vdW-DF-cx predicts that ScIn2Se4 [R-3m] has a formation energy per atom of -0.8 eV atom⁻¹.
DFT-r2SCAN predicts that Ti4Si3As5 [P-42m] has a bulk modulus of 131 GPa.
r2SCAN+rVV10 predicts that InBi₃ [I4̄2d] has a cell volume per atom of 31 Å^3/atom.
r2SCAN+rVV10 gives Cs2(S7O22)(SO3) [P1] a net spin moment of 0.0 μB per atom.
DFT-r2SCAN predicts that a (213̄0)-oriented surface of La₃Th₂Si₃C [P6₃/mcm] has an E_surf of 1.0 J m⁻².
DFT-r2SCAN predicts that a (110)-oriented surface of Os₄TlSb₁₂ [Im3̄] has an E_surf of 0.9 J m⁻².
DFT-HSE06 predicts that Hg₂Nb₂O₇ pyrochlore has a computed Eg^dir of 2.63 eV.
HSE06+D3 gives CdAl2Se2S2 [R-3m] a net spin moment of 0.0 μB per atom.
r2SCANh predicts that chalcopyrite AgInSe2 [I-42d] has a formation energy per atom of -0.6 eV atom⁻¹. When it is measured, the formation enthalpy is -241.8 kJ/mol, or -0.6265 eV/atom.
DFT-r2SCAN predicts that Nb₂SiC [P6₃/mmc] has a density of 6.74 g/cc, an energy above the convex hull of competing phases of 65 meV atom⁻¹, an energy of cohesion of 6.90 eV atom⁻¹ and a N(EF) of 0.30 per eV per atom.
r2SCAN+U, scaled to measurement gives Mg₂ZnO₃ [Cmcm] an Eem(Mn²⁺) from r²SCAN+U of 1.72 eV.
r2SCAN+rVV10 predicts that caesium tantalate [P2₁/c] has a formation energy per atom of -2.9 eV atom⁻¹.